Computed values

Calculations on Ag₆W₃O₂₀Te₄ in C2/c with r²SCAN yield a Te 5p PDOS per atom integrated over occupied states of 1.9, an occupied Te 5p band centre relative to the VBM of -4.90 eV, an O 2p PDOS per atom integrated over occupied states of 4.9 and an occupied O 2p band centre relative to the VBM of -3.46 eV. With r²SCAN, we obtain for Sc2PtSn2 in C2/m a reflectance at 450 nm of 50 %, a reflectance at 550 nm of 50 %, a reflectance at 633 nm of 50 % and a reflectance at 650 nm of 50 %. With r²SCAN, we obtain for ReGd₂B₆ in Pbam a B 2p PDOS per atom integrated over occupied states of 2.4 and a boron 2p band centre (filled states only, Fermi level at zero) of -3.73 eV. Calculations on Pt₂Co₃Fe₂ in C2/m with r²SCAN yield an orbital-resolved DOS at EF for Fe 3d (eV⁻¹ per Fe atom) of 0.47, an orbital-resolved DOS at EF for Co 3d (eV⁻¹ per Co atom) of 0.50 and an orbital-resolved DOS at EF for Pt 5d (eV⁻¹ per Pt atom) of 0.28.